PET-MAD-S 1.6 (machine-learned potential) predicts that the (010) surface of Ti2Te3 (C2/m) (3.7 Å film) has a surface energy γ of 0.47 J m⁻².

LDA predicts that AgO₄PZn (I4̄, no. 82) (remark: doubtful: it includes the strain energy of another functional's geometry) has a heat of formation of -1.76 eV atom⁻¹.